Compound  Symmetry  Case  Theory  Remark  Result
amorphous In-Ga-Zn-O (In:Ga:Zn = 1:3:6)  -  Zn atom (bonded to 4 O at 1.98 to 2.03 Å), defect-free, quenched sample 8  LAK on r2SCAN geometries  such values missed their lab check; a learned potential made the glass  C_Q(⁶⁷Zn) -15.3 MHz
C dangling bond (backed by three Si, a C adatom over a second-layer C) with added SH near the interface of SiO2 on the polar faces of 4H-SiC  -  0.4 Å into the amorphous SiO2 from interface 1, the Si face, (0001), of 4H-SiC against SiO2  HSE06  one site in one model; the site was built around H, so may be tight; a lower structure may be missing; the passivant also bonds to other atoms; the defect moves or rebonds away from this site; not checked against measurements  passivation reaction energy (negative if exothermic) exchanging atoms with orthorhombic S8 and H2 molecules (Fermi level at mid-gap of 4H-SiC) -0.52 eV; reaction energy of passivation by H2S with 1/2 H2 released (negative if exothermic), E_F at mid-gap of 4H-SiC -0.09 eV
M-phase (P21/c) Hf0.5Zr0.5O2 (011) film with 8 layers of metal ions and vacuum on both sides  -  Hf and Zr in alternate planes, with 1 HF taken up on each face per 38 Å² cell  one-shot HSE06 on r2SCAN+rVV10 orbitals and geometries  not checked against measurements; sensitive to the arrangement of H; the k-mesh can miss a band edge  depth of the bulk conduction band minimum below the higher of the two surface vacuum levels 2.91 eV; electron affinity from the bulk CBM at the surface with the lower vacuum level 2.85 eV
N vacancy close to the Si3N4/Al0.25Ga0.75N interface for the two polar orientations of Al0.25Ga0.75N  -  5.0 Å into the amorphous Si3N4 from interface 1, the metal face, (0001), of Al0.25Ga0.75N against Si3N4, at a site bonded to 3 Si  TASK  one site in one model; includes a wider rearrangement of the stack; the carrier is trapped on other atoms nearby; its rebonding leaves an atom further out short of a bond; the same calculation in HSE06 missed its lab check  effective correlation energy U_eff at charge state +2 -0.68 eV
zinc blende AlN with Li on 8.33% of the cation sites and Ta on 8.33% of the cation sites  -  stress-free, one quasi-random Al40Li4Ta4N48 cell  HSE06 on r2SCAN+rVV10 geometries  not checked against measurements  valence-band maximum relative to that of the wurtzite phase, aligned at the anions 0.42 eV; CBM relative to wurtzite CBM (aligned at the anions) 0.17 eV
Ge-S bond-breaking step in wet etching of GeS2 (modeled by the GeH2(OH)-SGeH3 cluster) by liquid water  -  3 further explicit waters, in pure water, associative path  LC-ωPBE-D3(BJ)/SMD//B3LYP-D4  this method missed its lab check; in ωB97M-V/SMD it lies below a neighboring minimum, so is no barrier from that side  G(TS1) − ΣG(isolated reactants) at 25 °C (Ge–O bond formation and 2 H transfers) 87.5 kJ/mol
C  Fd-3m  Mg at a substitutional site, net spin 3 μB at charge +1 and 2 μB at charge 0  r2SCAN  the carrier changes its orbital on the way; such barriers missed their lab check, and real ones can be far lower  classical hole trapping barrier from configuration-coordinate potential energy curves, defect charge 0 before capture 1.27 eV
WS2 (2H polytype, P63/mmc) containing 3.7×10²⁰ F atoms per cm³ on 1% of its S lattice sites  -  bulk layered crystal, periodic array of neutral dopants, at the undoped r2SCAN+rVV10 lattice, a competing form, site symmetry 3m  r2SCAN+rVV10  not checked against measurements  energy relative to the preferred form with site symmetry m 0.24 eV; mean NN distance d_NN of F 2.300 Å; displacement of the F atom from its ideal lattice site 0.18 Å; total magnetic moment per dopant 1 μ_B
solid Sc(C5HMe4)3 (C5HMe4 has SMILES Cc1c(C)c(C)[cH-]c1C)  -  molecular crystal, space group R-3, 2 formula units per primitive cell, hypothetical packing copied from the Lu analogue  r2SCAN-D4//rev-vdW-DF2  the same calculation in rev-vdW-DF2 missed its lab check on differences between like compounds; melting and decomposition are ignored; this method overstates metal-organics' vapor pressures, on average over tenfold  log₁₀(P_sat/Pa) at 25 °C -4.9; log₁₀(P_sat/Pa) at 175 °C 2.6; log₁₀(P_sat/Pa) at 225 °C 4.0; log₁₀(P_sat/Pa) at 275 °C 5.2; T_subl at p_sat = 1 Torr 435 K
a 2-atom Re cluster on bare rutile TiO2(110)  -  unreacted with the surface  PBEsol  the same calculation in r2SCAN+rVV10 missed its lab check; the heaped form may be barely stable, or a saddle; depends on the slab's thickness  heaped or upright form energy, taken relative to the flat-lying form 2.00 eV
gallium phosphide (GaP)  F-43m  Si substituting for Ga at the Ga core of a 90° Shockley partial, Burgers vector 1/6⟨112⟩, line along ⟨110⟩, glide plane (111), core structure: glide set, with the double-period reconstruction, one defect per 15.4 Å of line  HSE06 on r2SCAN geometries  the same calculation in r2SCAN missed its lab check in Si; includes the potential of a charged line, which depends on the cell  binding energy to the dislocation (positive = attractive) at a Fermi level 0.75 eV above the VBM 0.77 eV; binding energy to the dislocation (positive = attractive) at a Fermi level 1.72 eV above the VBM 0.77 eV
amorphous In-Ga-Zn oxide (In:Ga:Zn = 5:1:3)  -  11 non-hydroxyl O atoms (those within 4 Å of the defect) at interstitial H (charge +1; as a hydroxyl; nearest metals Zn at 2.4 Å, Ga at 2.4 Å, In at 2.4 Å, In at 2.5 Å and Zn at 2.6 Å)  r2SCAN  not checked against measurements; a learned potential made the glass; without the cell's charged background, about 0.2 eV higher per unit of positive charge  mean initial-state chemical shift in O 1s binding energy with respect to the same sites in the defect-free host 0.12 eV
amorphous In-Ga-Zn-O (In:Ga:Zn = 3:1:1)  -  In atom (bonded to 5 O; 3.48 Å from the defect) at an O vacancy (charge 0; the missing O was bonded to 1 In and 2 Ga; nearest metals In at 1.5 Å, Ga at 1.6 Å, Ga at 2.4 Å, Zn at 2.7 Å and In at 3.4 Å)  HSE06 on r2SCAN geometries  such values missed their lab check, which had only other elements; a learned potential made the glass  quadrupole coupling constant C_Q of ¹¹⁵In -249 MHz
polar Pca2₁ phase of Hf0.5Zr0.5O2 with 3.12 cat.% La and 3.12 cat.% P  -  stress-free, one quasi-random Hf15Zr15LaPO64 cell, uniform polarization reversal through the tetragonal structure  PBEsol  not checked against measurements  total energy change on polarization reversal with the dopant configuration frozen -6.4 meV per formula unit; P_s = ΔP/2 along the c axis 42.1 μC/cm2
zinc blende AlN with Sr on 4.17% of the cation sites and Ti on 4.17% of the cation sites  -  stress-free, one quasi-random Al44Sr2Ti2N48 cell  HSE06 on r2SCAN+rVV10 geometries  not checked against measurements  total energy difference with respect to the wurtzite phase 74.9 meV per formula unit
aluminum nitride (AlN)  -  defect pair of an Al vacancy defect and Zr incorporated on the Al sublattice, charge +1, spin 3/2, about Cs symmetry, nucleus: N with 2 Al at 1.84 to 1.85 Å and 1 Zr at 1.96 Å, 3.27 Å from the atom with the most spin  r2SCAN on HSE06 geometries  the ground state is unsure; the sign means little, as η is near 1  ¹⁴N quadrupole coupling constant e²qQ/h -1.62 MHz